First-principles data

orthorhombic Al₂Pd₃La₂ in Cmcm / phonons alone in r2SCAN, at 300 K / mean free path of electrons at 300 K in r2SCAN: 4.7 nm
hexagonal Pt₃Pd₃Ti₂ in P6₃/mmc / phonons alone in r2SCAN, at 300 K / mean free path of electrons at 300 K in r2SCAN: 18.4 nm
TiRhSi in Pnma / phonons alone in r2SCAN, at 300 K / mean free path of electrons at 300 K in r2SCAN: 1.4 nm
W2Si in I4/mcm / phonons alone in r2SCAN, at 300 K / mean free path of electrons at 300 K in r2SCAN: 4.5 nm